Computed values

When the gas-phase reaction InMe(OMe)2 → InMe(OMe) + OMe is calculated with a collision-limit estimate on r²SCAN-D4//PBE0-D3(BJ) (remark: not checked against measurements), the log10 of the upper limit to the high-pressure-limit rate constant (s⁻¹) at 200 °C is -11.3, the log10 of the upper limit to the high-pressure-limit rate constant (s⁻¹) at 300 °C is -6.1 and the log10 of the upper limit to the high-pressure-limit rate constant (s⁻¹) at 400 °C is -2.4.
We ran a collision-limit estimate on ωB97M(2)//PBE0-D3(BJ) on the gas-phase reaction NbCl3 → NbCl2 + Cl (remark: not checked against measurements) and found that its log10 of the upper limit to the high-pressure-limit rate constant (s⁻¹) at 200 °C is -29.6, its log10 of the upper limit to the high-pressure-limit rate constant (s⁻¹) at 300 °C is -21.7 and its log10 of the upper limit to the high-pressure-limit rate constant (s⁻¹) at 400 °C is -16.0.
When the gas-phase reaction La(hmds)3 → La(hmds)2 + hmds (hmds: bis(trimethylsilyl)amido) is calculated with a collision-limit estimate on r²SCAN-D4//PBE0-D3(BJ) (remark: not checked against measurements), the log10 of the upper limit to the high-pressure-limit rate constant (s⁻¹) at 200 °C is -28.7, the log10 of the upper limit to the high-pressure-limit rate constant (s⁻¹) at 300 °C is -19.7 and the log10 of the upper limit to the high-pressure-limit rate constant (s⁻¹) at 400 °C is -13.4.
When the gas-phase reaction Zn(nBu)Cl → ZnCl + nBu is calculated with a collision-limit estimate on ωB97M-V//PBE0-D3(BJ) (remark: not checked against measurements), the log10 of the upper limit to the high-pressure-limit rate constant (s⁻¹) at 200 °C is -13.7, the log10 of the upper limit to the high-pressure-limit rate constant (s⁻¹) at 300 °C is -8.0 and the log10 of the upper limit to the high-pressure-limit rate constant (s⁻¹) at 400 °C is -4.0.
We ran a collision-limit estimate on PBE0-D3(BJ) on the gas-phase reaction Ti(NEt2)(OMe)3 → Ti(OMe)3 + NEt2 (remark: not checked against measurements) and found that its log10 of the upper limit to the high-pressure-limit rate constant (s⁻¹) at 200 °C is -9.1, its log10 of the upper limit to the high-pressure-limit rate constant (s⁻¹) at 300 °C is -3.8 and its log10 of the upper limit to the high-pressure-limit rate constant (s⁻¹) at 400 °C is -0.1.
We ran a collision-limit estimate on CCSD(T)//PBE0-D3(BJ) on the gas-phase reaction W(tBu)Cl5 → WCl5 + tBu (remark: not checked against measurements; spin-orbit coupling is treated only roughly) and found that its log10 of the upper limit to the high-pressure-limit rate constant (s⁻¹) at 200 °C is 12.6.
When the gas-phase reaction SiF3(SMe) → SiF3 + SMe is calculated with a collision-limit estimate on ωB97M(2)//PBE0-D3(BJ) (remark: not checked against measurements), the log10 of the upper limit to the high-pressure-limit rate constant (s⁻¹) at 200 °C is -24.5, the log10 of the upper limit to the high-pressure-limit rate constant (s⁻¹) at 300 °C is -17.0 and the log10 of the upper limit to the high-pressure-limit rate constant (s⁻¹) at 400 °C is -11.7.
We ran a collision-limit estimate on ωB97M-V//PBE0-D3(BJ) on the gas-phase reaction [ZnClBr]2 → 2 ZnClBr (remark: not checked against measurements) and found that its log10 of the upper limit to the high-pressure-limit rate constant (s⁻¹) at 200 °C is 7.6, its log10 of the upper limit to the high-pressure-limit rate constant (s⁻¹) at 300 °C is 9.3 and its log10 of the upper limit to the high-pressure-limit rate constant (s⁻¹) at 400 °C is 10.5.